Calculated properties

With DFT-LDA, we obtain for Zr3TiSe8 (Pmm2) (remark: doubtful: the gap is so narrow that the bands may be inverted) an orientationally averaged effective hole mass (harmonic average) of 0.237 m_0. Calculations on AsFeO3 (R3m) with GGA-PBE yield an orientationally averaged effective hole mass (harmonic average) of 1.470 m_0 and a maximum local spin moment of 3.760 μB. With GFN1-xTB (tight binding), we obtain for Ge3Si7 (R3m, no. 160) an orientationally averaged effective hole mass (harmonic average) of 0.207 m_0, a G_H of 42.83 GPa, an E_Hill of 109.2 GPa, an elastic stiffness coefficient c11 of 144.5 GPa and an elastic stiffness coefficient c12 of 52.82 GPa. Calculations on Ga3AlO6 (Cm, no. 8) (+0.75% shear strain between [100] and [010]) with GGA-PBEsol (remark: doubtful: the differences between the cells may be largely numerical noise or rounding) yield an orientationally averaged effective hole mass (harmonic average) of 3.193 m_0.